Simulation summary

* clean Si(001)-(2×1) with one top-layer P neighbour that is not bonded to the reaction site, at the nearest like site, reaction AsH3(g) → AsH2* + H* (dissociative adsorption) at the two atoms of one dimer (bare Si and bare Si), 2.36 nm² cell: HSE06-D3(BJ)//r2SCAN+rVV10 (remark: r2SCAN+rVV10 missed its lab check on barriers) transition-state energy (relative to the separated reactants) -0.52 eV, reverse barrier 2.14 eV
* an isolated pair of neutral Pd and Te atoms, lowest electronic state found, classical scattering by the repulsive part of the potential, by centre-of-mass energy: scalar-relativistic LDA (remark: not checked against measurements) momentum-transfer cross section (at 100 eV) 5.27 Å², momentum-transfer cross section (at 300 eV) 3.49 Å², momentum-transfer cross section (at 1000 eV) 1.97 Å², momentum-transfer cross section (at 3000 eV) 1.08 Å²